Calculated properties

Formula; Space group; System; Theory; Result
HfNb3N4; Pmmm; on the lattice of HfZr3N4; r²SCAN; "average nearest-neighbor distance 2.244 Å; average Nb-site bond length (6 nearest neighbors) 2.294 Å"
SrTe (strontium telluride); P63/mmc, no. 194; -; vdW-DF3-opt1; volume per atom 36.6 Å^3/atom
Ag2SiSe3; P21/c, no. 14; -; r²SCAN; theoretical electronic band gap 1.14 eV
B4P2AsSb; R3m, no. 160; pressurized to 12 GPa; PET-MAD-S 1.6 (machine-learned potential); volume per atom 12.8 Å^3/atom